Within PBEsol ΔSCF on r²SCAN+rVV10 geometries, a Si atom (bonded to H and N, and to 3 Ru of the surface) of intact adsorbed SiH3(NEt2) on Ru(0001), with a full layer of H in fcc hollows (coverage 0.99 per nm²) (remark: not checked against measurements) is found to have a core-level Si 2p3/2 binding-energy shift (relative to Si bonded to 3 H and N in gaseous SiH3(NEt2), after adding the adsorbate-free surface's work function) of -1.10 eV.